compound  system  theory  remark  result
α-cristobalite SiO2(101) surface with 4.9 single silanol groups per nm²  band of the C-H stretch of CH2 bonded to C and N (the lower in wavenumber of 2 such; 3 modes per cell) at the reacting site after the step O-H* + Hf(NEt2)4 → O-Hf(NEt2)3* + HNEt2, computational cell 1.6 nm² in area  r2SCAN+rVV10  the product may have lower forms  mean length of the stretching bonds 1.104 Å; Cartesian force constant between the bond's two atoms (along the bond) 26.6 eV/Å²
(0001) surface of β-Si3N4 bearing 6.0 NH2 and 6.0 NH per square nanometer  band of the Hf-N stretch of NH2 bonded to Hf (mixed with the rock of NH2 bonded to Hf and Si; one mode per cell) at the reacting site after the step N-HfCl3* + NH3 → N-HfCl2(NH2)* + HCl (earlier: HfCl4 binds at N-H and loses Cl as HCl), computational cell 1.5 nm² in area  rev-vdW-DF2  the product may have lower forms  mean length of the stretching bonds 2.119 Å
bare monoclinic HfO2(-111)  band of the antisymmetric Hf-O stretch of O bonded to three Hf and Mo (one mode per cell) at the reacting site after the step MoCl5 → MoCl4* + Cl*, 1.3 nm² cell  r2SCAN+rVV10  the product may have lower forms  mean length of the stretching bonds 2.128 Å; Cartesian force constant between the bond's two atoms (along the bond) 6.0 eV/Å²
Si(001)-2×1 with the top layer replaced by Ge, clean elsewhere  band of the Si-H stretch of SiH bonded to two Ge and Si (one mode per cell) at the reacting site after the step SiH2* → SiH* + H* (bridging neighbouring atoms of two dimers in one row (Ge and Ge)), computational cell 2.4 nm² in area  r2SCAN+rVV10  the product may have lower forms  mean length of the stretching bonds 1.507 Å; Cartesian force constant between the bond's two atoms (along the bond) 15.1 eV/Å²